## (111)-oriented TiNb2Co2NiSi3 surface (space group #14), spin-paired calculation
DFT (r2SCAN) results
surface energy: 2.75 J m-2

## Ag3SbSe2S2 (space group #5)
the study of doping limits (r²SCAN+rVV10, against HSE06's band edges) results
n-type doping limit below the CBM: 0.05 eV